First-principles data

Crystal & Space group & Case & Theory & Remark & Result \\
\hline
C8TaTi7 & Fm-3m & (111) surface plane, outermost layer half a plane of Ti, subsurface 4 C & r²SCAN & - & electron work function 2.68 eV \\
zincospiroffite (O8Te3Zn2) & - & (201) surface plane, outermost layer Te, subsurface O, O, 2 O and Zn, from the bulk band edges & r²SCAN & - & VBM depth below vacuum 6.36 eV \\
monoclinic zirconium(IV) oxide & P2_1/c & Cl-for-O substitution paired with a Sc-for-Zr substitution & PBE0 & - & (0/+2) level relative to the valence band maximum 1.26 eV; (−1/0) level relative to the valence band maximum 5.40 eV \\
cubic zirconium oxide sulfide & - & F-for-O substitution & r2SCAN with HSE06 band edges & further charges may be stable & ZPL energy for hole capture by the 0 charge state 3.26 eV \\
I4Re6Se7 & R3c & Br-for-I substitution, lattice site 6a (0 0 0.14), host decomposition products as atomic reservoirs & r2SCAN+rVV10 with HSE06 band edges & - & formation energy E_f of the defect with charge 0 for a Fermi level at the top of the valence band 0.29 eV \\
Sn4Se3S2 & C2/m & (20-1) surface, ending in Se over Sn & r2SCAN+rVV10 & - & γ_surf 0.29 J/m² \\
HfS3 & P21/m & (101) surface, ending in S over S and HfS & r2SCAN+rVV10 & - & γ_surf 0.40 J/m² \\
Zn4BeS5 & I-4m2 & F on S's site, site 2c at 0 0.5 0.25 & r2SCAN with HSE06 band edges & - & ZPL energy for hole capture by the -1 charge state 2.21 eV; reorganisation energy λ for hole capture by a centre of charge -1 0.82 eV; average phonon energy for hole capture in charge state -1 27 meV; lower bound on the Huang–Rhys factor S for hole capture in charge state -1 30.6; classical hole capture barrier from the configuration coordinate diagram (initial charge -1) 0.59 eV; photoluminescence peak energy for radiative recombination of a valence-band hole with the defect in charge state -1 1.39 eV \\